First-principles data

Crystal; Space group; Case; Theory; Result
trigonal Sn4SiSe10; P-3m1, no. 164; -; optB88-vdW; atomic volume 26.4 Å3/atom
triclinic InGa3Al2P2As4; P1, no. 1; uniaxial strain ε = -2% along [100]; GFN1-xTB (tight binding); "E(ε) − E(0) 2.391 meV/atom; applied uniaxial stress (σ > 0 for tension) -1.637 GPa"
tetragonal GeAs2S2Te2; I-4m2, no. 119; -; r²SCAN; atomic volume 24.6 Å3/atom
trigonal NiZn5O6; P3m1, no. 156; biaxially strained by +1% in the (0001) plane; PBEsol; "density of states N(E) averaged over approximately EF ± 0.4 eV 0.175 states/eV per atom; spin polarization near the Fermi level -74.19 %; maximum atom-resolved spin moment 1.529 μB; E(ε) − E(0) 1.077 meV/atom; mean in-plane normal stress in the tension-positive convention 1.713 GPa"